DFT results

DD-PBE0 on HSE06 geometries run on AlN, Ti–Si complex (TiAl–SiAl), charge +1, spin 1/2, about C1 symmetry, nucleus: Al with 4 N at 1.86 to 1.95 Å, 3.15 Å from the atom with the most spin (remark: the isotropic part lacks core polarization) finished: ²⁷Al isotropic hyperfine coupling constant = 8.67 MHz, axial part b of the aluminum-27 hyperfine interaction (A∥ = A_iso + 2b) = 0.94 MHz
transition-state theory on r²SCAN+rVV10 run on amorphous SiO2 with 4.1 Si-CH3 per nm², etch step (*O)2Si(CH3)2 + HF(g) + H2O(g) → (*O)2SiF(CH3) + CH4(g) + H2O(g) (HF replacing CH3, with H2O as the proton's relay), at the Si that starts bonded to O at 1.64, O at 1.65, C at 1.84 and C at 1.85 Å, whose 1.85 Å bond breaks, 1.45 nm² cell (remark: this method missed its lab check on barriers; may include the release of crowding strain; one patch of a glass that a learned potential made; one site of one small amorphous model) finished: common logarithm of the rate coefficient in s⁻¹ for crossing the barrier from the adsorbed state at 25 °C = -23.1, common logarithm of the rate coefficient in s⁻¹ for crossing the barrier from the adsorbed state at 250 °C = -8.8, common logarithm of the rate coefficient in s⁻¹ for crossing the barrier from the adsorbed state at 600 °C = -1.2